anatase TiO₂:Sc,Sb (2 Sc and 2 Sb at Ti sites, 8-formula-unit cell), lowest arrangement found, stress-free, space group P2221 by r²SCAN+rVV10 (remark: not checked against measurements) → effective coordination number of Ti 5.8, largest displacement of Ti from its ideal site 0.06 Å, mean bond length of Sb 1.977 Å, shortest bond of Sb 1.976 Å, effective coordination number of Sb 6, largest displacement of Sb from its ideal site 0.01 Å
α-cristobalite SiO2(101) with 4.9 single silanols per nm², C atom (in C12H15HfS; bonded to 3 H and C; one of 2 alike) of the adsorbed product of the step O-Hf(MeCp)2(OMe)* + H2S → O-Hf(MeCp)2(SH)* + MeOH (earlier: Hf(MeCp)2Me(OMe) binds at O-H and loses Me as CH4), coverage 0.61 per nm² by PBEsol ΔSCF on r²SCAN+rVV10 geometries (remark: not checked against measurements; the product may have lower forms) → core-level C 1s binding-energy shift (relative to C bonded to 3 H and C in gaseous Hf(MeCp)2Me(OMe)) -0.18 eV
the aqueous reaction H3PO4 + Sc(OH)2(OScF(OH)(H2O))(H2O) → ScF(OH)(OP(O)(OH)2)(H2O) + Sc(OH)3(H2O), undissociated molecules at 1 mol/L in pure water, no explicit solvent by ωB97M-V/C-PCM//B3LYP-D4 (remark: checked against only a few measurements) → Gibbs energy of reaction at 25 °C 3.3 kJ/mol
4-layer stack of InSe in AbbA BccB CaaC AbbA stacking, sites lettered from the bottom, anions in capitals, in an applied vertical field D/ε0, positive upward, atoms held fixed by DFT (LDA) (remark: not checked against measurements) → out-of-plane electronic polarizability per area over ε0 (slope of the potential step against the field) 29.34 Å
adsorbed cyclo[CH(SiI)CHCHCHCH] on C54-phase TiSi₂(111) (Si termination) by r²SCAN+rVV10//rev-vdW-DF2 (remark: the same calculation in rev-vdW-DF2 missed its lab check; some starts fell apart, so it may be short-lived) → formation energy (against HI(g), SiH4(g), CH4(g) and H2(g)) 5.17 eV
Mo(110), with half a layer of O in threefold hollows (2×1), surface Mo atom (bonded to O and 10 Mo, and to C of the adsorbate; 1.2 Å below the adsorbate-free surface's top heavy atom) beside intact adsorbed CO2, coverage 0.89 per nm² by PBEsol ΔSCF on r²SCAN+rVV10 geometries → core-level Mo 3d5/2 binding energy (from the Fermi level, calibrated to one measured line) 227.85 eV, core-level Mo 3d5/2 binding-energy shift (relative to the substrate's own line) -0.05 eV
gas-phase dissociative electron attachment e⁻ + CH2=C=O → CH2C + O⁻, parent molecule: ketene by r²SCAN-D4//ωB97X-D3(BJ) (remark: not checked against measurements) → thermochemical threshold energy at 0 K 6.12 eV
diamond cubic Si (Fd-3m), interstitial H next to interstitial N, charge 0, atom: N with 1 H at 1.02 Å and 2 Si at 1.70 to 1.71 Å, part of the defect by PBEsol ΔSCF on r²SCAN geometries (remark: such values missed their lab check; one k-point can split like atoms by about 0.3 eV; r2SCAN's shift here is over 25% off that measured for like bonds) → core-level N 1s binding-energy shift (relative to N on Si's site at charge -1) -0.01 eV
transition state for the gas-phase addition reaction MoO₂F₂ + SiH₄ → MoO(SiH₃)(OH)F₂, singlet path by ωB97X-D3(BJ) → magnitude of the imaginary frequency 1498 cm-1, Mo-H distance (additional bond between the two reactants) 1.86 Å, Mo-H Mayer bond order (additional bond between the two reactants) 0.25, total Hirshfeld charge on the first reactant's atoms -0.13 e
gaseous MoO2(NH2), name: amidodioxomolybdenum by ωB97M-V without VV10//ωB97X-D3(BJ) → dipole moment 4.36 D
an isolated pair of neutral Sc and Ga atoms, lowest electronic state found, head-on collision, by centre-of-mass energy by scalar-relativistic Hartree-Fock (remark: not checked against measurements) → distance of closest approach (at 1 eV) 2.199 Å, distance of closest approach (at 3 eV) 1.956 Å, distance of closest approach (at 10 eV) 1.631 Å, distance of closest approach (at 30 eV) 1.314 Å, distance of closest approach (at 100 eV) 1.003 Å, distance of closest approach (at 300 eV) 0.741 Å
NiO(100) from a bare start, with 5.8 O per nm² substituted, each by 2 Cl, 1.38 nm² cell by r²SCAN+rVV10 (remark: a rebuilt layer, which a real surface needn't reach) → shift of the vacuum level from the unmodified surface (against the potential deep in the slab) 1.22 eV
O-substituted monolayer MoS₂ (5.7 S replaced per nm², 2 O per replaced S), reaction S(surface) + 2 H2O(g) → 2 O(surface) + H2S(g) + H2(g), 1.40 nm² cell by rev-vdW-DF2//r²SCAN+rVV10 (remark: not checked against measurements; a rebuilt layer, which a real surface needn't reach) → mean reaction energy (from zero up to this coverage) 2.48 eV, mean reaction energy (from 2.9 per nm² up to this coverage) 1.98 eV
bare tungsten(110), MoCl5 adsorbed on a full inhibitor layer of benzaldehyde (bound by benzaldehyde → C7H5O* + ½ H2; 2.0 per nm²), 1.48 nm² cell by optB88-vdW//r²SCAN+rVV10 (remark: not checked against measurements) → molecular adsorption energy (negative if bound) -1.92 eV
gaseous SiCl2(NiPr2), name: dichloro(diisopropylamido)silicon by binary-encounter-Bethe (BEB) theory on Hartree-Fock orbitals with an ωB97M-V threshold (remark: not checked against measurements) → total electron-impact ionization cross section at 50 eV 24.5 Å², total electron-impact ionization cross section at 70 eV 26.1 Å², total electron-impact ionization cross section at 100 eV 25.4 Å², total electron-impact ionization cross section at 200 eV 20.0 Å², total electron-impact ionization cross section at 500 eV 11.7 Å², total electron-impact ionization cross section at 1000 eV 7.03 Å²
clean TiN (100) facet, reaction [C4H9S]* + MoOF4 → F* + [C4H9S]MoOF3* at a full inhibitor layer of butanethiol (bound by BuSH → C4H9S* + ½ H2; 5.6 per nm²), less one molecule per cell,, 1.78 nm² cell, gas at 10 Pa by transition-state theory on r²SCAN+rVV10 (remark: not checked against measurements; from a constrained structure, not a true saddle; the adsorbed precursor is ionized, so this holds only at about one per cell; the rate leaves out the wait in a deeper state, so may be far too fast; the reference layer relaxed to a lower form; the top may be a constrained point on the way into the layer; with estimated vibrations) → log10 of the prefactor of the reaction from the adsorbed state in s⁻¹ (400 °C) 12.2, log10 of the rate constant of the reaction from the adsorbed state in s⁻¹ (400 °C) 8.8
monoclinic HfO₂ (P2₁/c), substitutional Co impurity at the Hf site, charge -1, spin 2, about C1 symmetry, nucleus: O with 3 Hf at 2.12 to 2.22 Å and 1 Co at 2.17 Å, 2.17 Å from the atom with the most spin by DFT-HSE06 → isotropic ¹⁷O hyperfine coupling a -9.84 MHz, axial ¹⁷O hyperfine coupling b (A∥ = a + 2b) -3.70 MHz, quadrupole coupling eQVzz/h of ¹⁷O -1.30 MHz, field-gradient asymmetry η 0.41, net spin on the atom (in its Voronoi cell) 0.085 electrons, net s spin on the atom (in its PAW sphere) 0.005 electrons
tin-doped β-Ga₂O₃ (C2/m) at a doping level of 6.3×10²⁰ cm⁻³ (1.67% of the gallium sites), periodic array of neutral dopants, site beside 6 O, at the undoped r2SCAN lattice, site symmetry m, no spin-orbit coupling by LAK on r²SCAN geometries (remark: not checked against measurements) → shift of the valence band edge on doping (aligned at the host's cores) -0.026 eV, spectral weight kept by the valence band edge 98 %, share of the valence band edge on Sn 0.0 %, shift of the conduction band edge on doping (aligned at the host's cores) -0.063 eV, spectral weight kept by the conduction band edge 99 %, share of the conduction band edge on Sn 2.4 %
hcp Ru Σ7 (213̄0)[0001] symmetrical tilt grain boundary with N impurity, one solute atom per 0.61 nm² by DFT-r2SCAN (remark: only its sign was checked against measurements; a lower, rearranged form isn't counted; the host has moments that may be an artifact) → Rice-Wang change in the work of separation per solute atom (negative if embrittling) (solute at its most stable site on either fracture surface) -0.97 eV, change in the work of separation per area (solute at its most stable site on either fracture surface) -0.25 J/m²
rutile MgF₂, substitutional As impurity at the F site by G₀W₀@r²SCAN + r²SCAN relaxation energies (remark: an unsure finite-size correction; the host's gap may be too narrow; not converged with the cell's size; not checked against measurements) → transition level above valence band (+3/+2) 5.01 eV, transition level above valence band (+2/+1) 6.53 eV
the gas-phase ion-pair formation e⁻ + SiH(OH) → Si(OH)⁺ + H⁻ + e⁻ by B2GP-PLYP-D3(BJ)//ωB97X-D3(BJ) (remark: not checked against measurements) → thermochemical threshold energy at 0 K 9.12 eV
gas-phase dissociative ionization e⁻ + GeMe3(SiMe3) → GeMe2(SiMe3) + CH3⁺ + 2 e⁻ by PBE0-D3(BJ)//ωB97X-D3(BJ) (remark: not checked against measurements) → thermochemical threshold energy at 0 K 13.17 eV
bare Cu(110) slab, recoil ejection of Cu from the surface, kick along the outward normal to the Cu atom, which has 11 Cu-Cu bonds to the surface and lies 1.14 Å below the highest atom, 0.72 nm² cell at 0 K, one trajectory after a recoil of 5.978 eV by r²SCAN molecular dynamics → magnetic moment within the Cu's atomic spheres (at 13.75 fs) 0.00 μB, magnetic moment within the Cu's atomic spheres (at 25.12 fs) 0.00 μB, magnetic moment within the Cu's atomic spheres (at 39.34 fs) 0.00 μB, magnetic moment within the Cu's atomic spheres (at 51.33 fs) 0.00 μB, magnetic moment within the Cu's atomic spheres (at 66.21 fs) 0.00 μB, magnetic moment within the Cu's atomic spheres (at 82.55 fs) 0.00 μB
gas-phase dissociative electron attachment e⁻ + Ta(iPr)F4 → Ta(iPr)F3⁻ (rearranged) + F by r²SCAN-D4//ωB97X-D3(BJ) (remark: not checked against measurements) → thermochemical threshold energy at 0 K 5.20 eV
gas-phase protolysis Rh(acac)3 + CH3OH → Rh(CH3O)(acac)2 + Hacac, Hacac: acetylacetone (enol), acac: acetylacetonate by ωB97M-V//ωB97X-D3(BJ) (remark: this method missed its lab check on activation energies; the saddle lies below the separated products) → activation enthalpy at 298 K (from separated reactants, singlet path) 68.1 kJ/mol
fcc Ir Σ5 (210)[001] symmetric tilt grain boundary with Ru segregant, substituting for Ir, 1.21 solute atoms per nm² by LAK + Landauer transport (remark: the same calculation in r2SCAN missed its lab check on pure metals' clean boundaries; the solute hardly binds there; the solute's site lies off the boundary plane; may not be converged) → specific resistance added to the clean boundary's 0.028 fΩ m², specific resistance 0.512 fΩ m², mean electron reflection probability 50.9 %, Landauer conductance per area 0.9934 ×10¹⁵ S/m²
substitutional In on the Sn site in freestanding 1T-SnSe₂ monolayer by DFT-HSE06 (remark: such sites, shapes and spins missed their lab check) → net spin moment (charge 0) 1 μB, distance from the In atom to its nearest neighbour, Se (charge 0) 2.76 Å, Bader charge of the In atom (charge 0) 1.22 e, net spin moment (charge -1) 0.0 μB, distance from the In atom to its nearest neighbour, Se (charge -1) 2.76 Å, Bader charge of the In atom (charge -1) 1.26 e
gaseous GaH2I, name: dihydridoiodogallium by ωB97X-D3(BJ) → zero-point energy 0.383 eV
DB_As (back bonds to two Ga and one In) near the interface of Al₂O₃ with (110)-oriented In₀.₅Ga₀.₅As, 1.0 Å into the In0.5Ga0.5As from interface 2, the lower (110) face of In0.5Ga0.5As against Al2O3 by DFT-HSE06 (remark: one site in one model; shallow levels aren't counted) → stable charge across the gap of In0.5Ga0.5As -1 e
HF₂⁻-mediated Al–N bond breaking in aqueous [Al(OH)₃–NH₂]⁻ (cluster model for AlN under alkaline conditions), 3 further explicit waters, etchant at 1 mol/L, a path on which the metal first binds the new group by LC-ωPBE-D3(BJ)/SMD//B3LYP-D4 (remark: this method missed its lab check; continuum solvation is poor at so high a charge; includes the metal's uptake of water; the metal may hold too few waters) → Gibbs energy of the reactant complex relative to the separated reactants (25 °C) -34.3 kJ/mol, Gibbs energy of the first transition state relative to the separated reactants (Al-F forms, 25 °C) -19.0 kJ/mol, Gibbs energy of the intermediate relative to the separated reactants (with the bond whole and a new group other than water on the metal, 25 °C) -71.7 kJ/mol, Gibbs energy of the second transition state relative to the separated reactants (Al-N breaks, 25 °C) -59.5 kJ/mol, Gibbs energy of the product complex relative to the separated reactants (25 °C) -73.4 kJ/mol
H⁻ production by DEA to gas-phase CHF₂O with COF₂ as the neutral fragment, parent molecule: difluoromethoxy radical by ωB97M-V//ωB97X-D3(BJ) (remark: not checked against measurements) → thermochemical threshold energy at 0 K -0.56 eV
gas-phase reaction TiCp2Cl2 + HF → TiCpFCl2 + CpH by transition-state theory on ωB97M-V//PBE0-D3(BJ) (remark: not checked against measurements; the barrier from the reactants' complex may be much higher) → log10 of the rate per molecule in s⁻¹ under 100 Pa of the co-reactant (200 °C) -12.0, log10 of the rate per molecule in s⁻¹ under 100 Pa of the co-reactant (300 °C) -9.4, log10 of the rate per molecule in s⁻¹ under 100 Pa of the co-reactant (400 °C) -7.6